[r2SCAN] rhombohedral TiAlO3 in #148, biaxial ε_∥ = -0.5%, (0001) plane: lattice parameter a = 4.870 Å, lattice constant c = 13.81 Å, mass per unit volume = 4.314 g/cm³, average nearest-neighbor distance = 1.881 Å, shortest O nearest-neighbour distance = 1.850 Å, longest O–X distance (X = first-shell neighbor) = 2.101 Å